DFT results

* monoclinic MoSnTe4 (No. 11), 4 GPa: PBE+D3(BJ) (remark: doubtful) unit-cell parameter b 3.412 Å, lattice parameter c 13.85 Å, ⟨dNN⟩ 2.879 Å, minimum first-shell distance around Sn 2.960 Å, relative change in volume ΔV/V0 -7.788 %
* SnSi4C5 (P3m1): MACE-MPA-0 (machine-learned potential) average volume per atom 12 A^3/atom
* trigonal PbSSeZn (No. 156): r2SCAN+D3(BJ) directionally averaged hole effective mass (harmonic mean) 0.341 m_0
* silicon-XII: GFN1-xTB (tight binding) (remark: doubtful: so small a gap may close between the k-points) calculated energy band gap 0.0 eV [observed: Si (cubic, Fd-3m): band gap = 1.11 eV]